| compound | space group | theory | real part of the dielectric function at 633 nm | imaginary part of the dielectric function at 633 nm |
|---|---|---|---|---|
| CoNi$_4$V$_3$ | I4/mmm | r2SCAN meta-GGA | -1.7 | 37 |